Simulation summary

We ran r²SCAN+rVV10 on trigonal yttrium nickel phosphide (YNi2P2) (P-3m1) and found that its ΔEf is -1.0 eV/atom.
When trigonal La3As2Sb (P-3m1) is calculated with optB88-vdW, the ΔEf is -1.5 eV/atom.
We ran rMS-RPBEl on orthorhombic CaPdRuSiGe (C222_1) and found that its ΔEf is -0.7 eV/atom.
We ran PBEsol on trigonal MoTiSiC3 (P3m1) and found that its ΔEf is 0.1 eV/atom.
When rhombohedral magnesium zinc oxide (Mg3ZnO4) (R-3m) is calculated with PBEsol, the ΔEf is -2.5 eV/atom.
We ran r2SCAN on Mg4IrAgSn2 (P-6m2) and found that its ΔEf is -0.3 eV/atom.
When cubic sodium lithium silver phosphide (NaLiAgP) (F-43m) is calculated with PET-MAD-S 1.6 (machine-learned potential), the ΔEf is -0.4 eV/atom.
We ran HSE06 on tetragonal Hf-Ni-Zn compound HfNi3Zn4 (I4/mmm) and found that its ΔEf is 0.0 eV/atom.
When Cr2Pt4NiPd (I4/mmm) is calculated with PBEsol, the ΔEf is -0.2 eV/atom.
When orthorhombic Mg5CdTe2SSe3 (Pmm2) is calculated with HSE06, the ΔEf is -1.1 eV/atom.
When Sc3CuGa5 (P-62m) is calculated with PET-OMat-S (machine-learned potential), the ΔEf is -0.6 eV/atom.
When Ta2NbMoP4 (P3m1) is calculated with PBEsol, the ΔEf is -1.0 eV/atom.